Computed values

DFT-r2SCAN gives Ge on Ga's site next to Mg on Ga's site in beta-Ga2O3 (C2/m) (charge 0, on the Ga site with 4 O at 1.84 to 1.87 Å and the Ga site with 6 O at 1.94 to 2.07 Å, atom: Mg with 6 O at 1.98 to 2.12 Å, part of the defect) a ground-state partial charge on magnesium from Bader analysis of 1.69 e.